Compound, Case, Theory, Remark, Result
W(110) bearing 0.9 terrace F per nm², "etch step *WO + *F → WOF(g) (the W is an adatom, and takes F from the terrace), 1.13 nm² cell", rev-vdW-DF2//r2SCAN+rVV10, not checked against measurements, barrier height 0.96 eV; reverse activation barrier relative to the adsorbed products 1.99 eV
"dimerized silicon (100)-(2×1) whose dimers each carry one hydrogen atom and one OH group, the latter always on the same side of the row", "reaction O-H* + SiCl4 → O-SiCl3* + HCl (first ligand exchange), 1.18 nm² cell", HSE06-D3(BJ)//r2SCAN+rVV10 with a CCSD(T) cluster correction, r2SCAN+rVV10 missed its lab check on barriers, "E_act (adsorbed reactants → TS) 0.64 eV; E(TS) − E(separated reactants) 0.23 eV; activation barrier for the reverse reaction, starting from the adsorbed products 1.14 eV; overall kinetic barrier (largest E_later − E_earlier over all pairs of states, counting desorption) 0.64 eV"
amorphous SiO2 with 4.1 OH per nm², "reaction O-H* + Mo(C6H6)2 → O-Mo(C6H6)(C6H6·H)* at a full inhibitor layer of (dimethylamino)trimethylsilane (bound by SiMe3(NMe2) + H* → SiC3H9* + C2H7N; 2.8 per nm²), 1.45 nm² cell", optB88-vdW//r2SCAN+rVV10, not checked against measurements; a spectator ligand has slipped on or left its metal; one patch of a glass that a learned potential made; the slab has a lower form, surface reaction barrier starting from the adsorbed state 3.38 eV
(100) surface of Si0.5Ge0.5 in the 2×1 reconstruction with one H at each end of every dimer, "etch step H2O2(g) → H2O (near the surface, with no covalent bond to it) + O (on the site's neighbour Si and a further Ge), with the surface's Si-Ge parted (the first reaction of H2O2 near the Si-Si back bond of (*Ge)(*GeH)(*Si)SiH), at a site with one Si that starts bonded to Si at 2.36, Si at 2.36, Si at 2.39 and Ge at 2.41 Å, 1.22 nm² cell", HSE06-D3(BJ)//r2SCAN+rVV10, r2SCAN+rVV10 missed its lab check on barriers; another bond may react more easily; one random arrangement of the alloy, E_act (adsorbed reactants → TS) 1.12 eV; ΔE‡ measured from the separated reactants 0.85 eV; reverse activation energy 4.91 eV; overall activation energy (maximum energy increase from any state to any subsequent state) 1.12 eV
hydroxylated m-ZrO2(-111) with 4.5 × 10¹⁴ bridging OH/cm², "reaction O-H* + Ru(chd)(CO)3 → O-Ru(CO)3(chd·H)* (Ru(chd)(CO)3 = tricarbonyl(1,3-cyclohexadiene)ruthenium), 1.33 nm² cell", optB88-vdW//r2SCAN+rVV10, r2SCAN+rVV10 missed its lab check on barriers; a lower path may exist, surface reaction barrier starting from the adsorbed state 2.00 eV; transition-state energy referenced to the reactants at infinite separation 1.10 eV
a-Al2O3 (7.2 OH/nm²), "reaction Si(nPr)Cl3 → SiC3H7Cl2* + Cl* (Si(nPr)Cl3 = trichloro(propyl)silane), 1.11 nm² cell", ωB97M-V//r2SCAN+rVV10, r2SCAN+rVV10 missed its lab check on barriers; includes a surface proton's move; one patch of a glass that a learned potential made; the slab has a lower form, surface reaction barrier starting from the adsorbed state 0.63 eV
"otherwise H-covered Si(001)-2×1, with one P atom just under the site", "reaction SiH2Cl2(g) → SiH2Cl* + Cl* (dissociative adsorption) at the two atoms of one dimer (bare Si and bare Si), 2.36 nm² cell", HSE06-D3(BJ)//r2SCAN+rVV10, r2SCAN+rVV10 missed its lab check on barriers; a lower path may exist; its electronic state is in doubt, "barrier height referenced to the adsorbed state 0.20 eV; apparent barrier referenced to separated reactants -0.27 eV; reverse barrier from an intermediate 1.41 eV; overall activation energy, largest rise from any state to a later one 0.20 eV"
"AlN(0001), with NH2 on three in four of the top Al atoms and NH3 on the rest", "reaction N-H* + MoO2Br2 → N-MoOBr2(OH)*, 1.00 nm² cell", rev-vdW-DF2//r2SCAN+rVV10, "r2SCAN+rVV10 missed its lab check on barriers; a lower path may exist; a proton moves first, over the path's highest saddle; includes a surface proton's move; other bonds change too; the polar slab has an unscreened field", surface reaction barrier starting from the adsorbed state 0.18 eV
"H-terminated Ge(100)-(2×1), one H per surface dimer atom", "reaction Ge-H* + SiMe3(NMe2) → Ge-NMe2* + SiHMe3 (SiMe3(NMe2) = (dimethylamino)trimethylsilane), 1.28 nm² cell", rev-vdW-DF2//r2SCAN+rVV10, r2SCAN+rVV10 missed its lab check on barriers, surface reaction barrier starting from the adsorbed state 1.48 eV; transition-state energy referenced to the reactants at infinite separation 1.04 eV
a-HfO2 (6.7 OH/nm²), "reaction Si(nBu)(OH)3 → C4H11O3Si* + H* (by O-H scission; Si(nBu)(OH)3 = butyltrihydroxysilane), 1.19 nm² cell", rev-vdW-DF2//r2SCAN+rVV10, r2SCAN+rVV10 missed its lab check on barriers; one patch of a glass that a learned potential made; other bonds change too, surface reaction barrier starting from the adsorbed state 0.25 eV; transition-state energy referenced to the reactants at infinite separation -1.39 eV
TiN(111) + 1 ML O (next-layer N sites) + 1/3 ML H (on O), "reaction O-H* + MoOF4 → O-MoOF3* + HF, 0.93 nm² cell", rev-vdW-DF2//r2SCAN+rVV10, r2SCAN+rVV10 missed its lab check on barriers; crowded by its periodic images; the adsorbed molecule is an ion, surface reaction barrier starting from the adsorbed state 0.39 eV
clean Si(001)-(2×1), "reaction SiH4(g) → SiH3* + H* (dissociative adsorption; SiH3 goes to the As atom and H to the Si atom) at the two atoms of one dimer (bare Si and bare As), 2.36 nm² cell", RPBE//r2SCAN+rVV10, r2SCAN+rVV10 missed its lab check on barriers, "barrier height referenced to the adsorbed state 0.43 eV; apparent barrier referenced to separated reactants 0.70 eV; reverse activation energy 1.42 eV; overall activation energy, largest rise from any state to a later one 0.70 eV"
otherwise clean In0.25Ga0.75N(10-10), "reaction H* + H* → H2(g) (recombinative desorption) at two bonded surface atoms (Ga-H and N-H), 1.39 nm² cell", RPBE//r2SCAN+rVV10, r2SCAN+rVV10 missed its lab check on barriers; one random arrangement of the alloy, "forward activation energy 2.34 eV; Ea,rev (from adsorbed products) 0.76 eV"
pristine Cu(111), "reaction RuO4 → RuO4* (between the inhibitors) at a full inhibitor layer of benzotriazole (bound by benzotriazole → C6H4N3* + ½ H2; 4.7 per nm²), less one molecule per cell,, 1.48 nm² cell", r2SCAN+rVV10, "not checked against measurements; the adsorbed precursor is ionized, so this holds only at about one per cell; the inhibitors move aside, over an unknown barrier; the top may be a constrained point on the way into the layer", surface reaction barrier starting from the adsorbed state 0.23 eV
Nb(110) bearing 4.9 terrace Cl per nm², "etch step *NbCl2 + *Cl → NbCl3(g) (the Nb is an adatom, and takes Cl from the terrace), 1.23 nm² cell", rev-vdW-DF2//r2SCAN+rVV10, not checked against measurements; the saddle may be that of another motion, barrier height 0.49 eV; reverse activation barrier relative to the adsorbed products 0.36 eV
Si(001)-(2×1):H with a single Sn atom directly beneath the reaction site, "reaction H* + H* → H2(g) (recombinative desorption) at neighbouring atoms of two dimers in one row (Si-H and Si-H), 2.36 nm² cell", r2SCAN+rVV10, this method missed its lab check on barriers, "forward activation energy 2.31 eV; Ea,rev (from adsorbed products) 0.02 eV; overall kinetic barrier for reaction and desorption (largest cumulative climb between any state and a later one) 2.32 eV"
amorphous MoO3 with 4.1 OH per nm² (a model of molybdenum's native oxide), "reaction Ru(tmm)(CO)3 → Ru(tmm)(CO)2* + CO (Ru(tmm)(CO)3 = tricarbonyl(trimethylenemethane)ruthenium) at a full inhibitor layer of (dimethylamino)trimethylsilane (bound by SiMe3(NMe2) + H* → SiC3H9* + C2H7N; 2.7 per nm²), less one molecule per cell,, 1.46 nm² cell", r2SCAN+rVV10, "not checked against measurements; a structure isn't fully relaxed; from a constrained structure, not a true saddle; one patch of a glass that a learned potential made", surface reaction barrier starting from the adsorbed state 1.95 eV
4H-SiC(0001) with 1 ML of OH (one atop each surface Si), "reaction O-H* + MoOCl4 → O-MoOCl3* + HCl, 0.98 nm² cell", r2SCAN+rVV10, this method missed its lab check on barriers; a higher saddle may lie on the way; an electron probably moves on adsorption; on the hexagonally stacked one of this polytype's two terraces, surface reaction barrier starting from the adsorbed state 1.16 eV
amorphous Al2SiO5, "reaction Si-O + NH3 → Si-NH2 + H-O of one molecule with one Si-O bond, at one 1.6 Å bond picked for a low product, with the attacked Si bonded to 4 O, and the leaving O to 1 Si and 1 Al at an angle of 156° to the bond", rev-vdW-DF2 on r2SCAN+rVV10 geometries, "barely checked against measurements; a learned potential made the glass; other bonds change too; probably about 0.2 eV too low, to judge by coupled cluster on molecules; the search is unsure in glasses with a metal; the highest of 3 saddles; includes the molecule's move from another atom, where it may react more easily; a higher saddle may lie on the way", energy barrier relative to the most stable pre-reaction complex at the bond 2.17 eV
amorphous Si3N4 with 4.3 NH2 and 4.3 NH per nm², "reaction N-H* + Hf(NMe2)4 → N-Hf(NMe2)3* + HNMe2 (first ligand exchange), 1.16 nm² cell", RPBE//r2SCAN+rVV10, r2SCAN+rVV10 missed its lab check on barriers; a more strongly bound state lies off this path; its edge-sharing tetrahedra may be unusually reactive; one patch of a glass that a learned potential made, barrier height referenced to the adsorbed state 0.40 eV
pristine Mo(110), "reaction benzotriazole → C6H4N3* + H* (by C-H scission), 1.12 nm² cell", optB88-vdW//r2SCAN+rVV10, r2SCAN+rVV10 missed its lab check on barriers, surface reaction barrier starting from the adsorbed state 0.77 eV; transition-state energy referenced to the reactants at infinite separation -2.72 eV
LaF3 (0001), "ligand transfer F* + Sn(acac)2 → acac* + SnF(acac), which hands acac to a top La atom (originally bonded to 9 F), 1.33 nm² cell", RPBE//r2SCAN+rVV10, r2SCAN+rVV10 missed its lab check on barriers; a higher saddle may lie on the way; a lower path may exist; the saddle covers only a later part of the step, E(TS) − E(adsorbed state) 0.25 eV; energy of the TS referenced to the separated reactants 0.92 eV
clean w-ZnO(10-10), "ligand transfer O* + COF2 → O-COF* + F*, which hands F to a top Zn atom (originally bonded to 3 O), 1.34 nm² cell", rev-vdW-DF2//r2SCAN+rVV10, not checked against measurements, E(TS) − E(adsorbed state) 0.15 eV; energy of the TS referenced to the separated reactants -1.03 eV; reverse activation energy 1.07 eV
pristine Pt(111), "reaction SiMe3(NMe2) → C5H14NSi* + H* (by C-H scission; SiMe3(NMe2) = (dimethylamino)trimethylsilane), 1.07 nm² cell", rev-vdW-DF2//r2SCAN+rVV10, r2SCAN+rVV10 missed its lab check on barriers; its electronic state is in doubt, surface reaction barrier starting from the adsorbed state 0.61 eV; transition-state energy referenced to the reactants at infinite separation -0.59 eV